Simulation summary

r2SCAN meta-GGA run on ZnMn3Se4 (space group Pmn21) finished: ρ = 4.63 g/cc, energy relative to competing phases = 11 meV atom⁻¹, cohesive energy per atom = 3.57 eV/atom
r2SCAN+rVV10 run on K₂HgTe₂ (space group Ibam) finished: ρ = 4.72 g/cc, cohesive energy per atom = 2.40 eV/atom
r2SCAN+rVV10 run on BaBiO₂I (space group Cmcm) finished: ρ = 6.76 g/cc, energy relative to competing phases = -82 meV atom⁻¹, cohesive energy per atom = 4.45 eV/atom
r2SCAN meta-GGA run on Ca₂C₃ (space group Fdd2) finished: ρ = 2.56 g/cc, energy relative to competing phases = 129 meV atom⁻¹, cohesive energy per atom = 5.55 eV/atom
r2SCAN+D4 run on LiBiAc₂I₆ (space group Cm) finished: ρ = 5.79 g/cc, energy relative to competing phases = 60 meV atom⁻¹
r2SCAN+rVV10 run on MgTi₂CN₂ (space group P3̄m1) finished: ρ = 4.49 g/cc, energy relative to competing phases = 34 meV atom⁻¹, cohesive energy per atom = 6.22 eV/atom, total DOS at the Fermi energy = 0.09 per eV per atom
r2SCAN meta-GGA run on Ba2LaNbO6 (space group I4/m) finished: ρ = 6.18 g/cc, cohesive energy per atom = 6.44 eV/atom
DFT (PBE) run on Na₄WO₅ (space group P1̄) finished: ρ = 4.75 g/cc, energy relative to competing phases = -93 meV atom⁻¹
r2SCAN+D4 run on GaTeBr (space group Pnnm) finished: ρ = 4.90 g/cc, energy relative to competing phases = -48 meV atom⁻¹ [observed: GaTeBr (phase not stated): density 4.83 g/cm³]
r2SCAN meta-GGA run on Ca₃Ni₂Rh₇B₆ (space group Cmmm), NSP calculation finished: ρ = 7.48 g/cc, cohesive energy per atom = 5.62 eV/atom, total DOS at the Fermi energy = 0.381 per eV per atom
r2SCAN+D4 run on antimony sulfide bromide (space group P3m1) finished: ρ = 4.55 g/cc, energy relative to competing phases = 95 meV atom⁻¹ [observed: SbSBr (Pnma): density 4.94 g/cm³ (298 K, X-ray)]
r2SCAN+rVV10 run on Gd₂ZnSb₄ (space group P4̄m2) finished: ρ = 7.84 g/cc, energy relative to competing phases = -2 meV atom⁻¹, cohesive energy per atom = 3.86 eV/atom, total DOS at the Fermi energy = 0.32 per eV per atom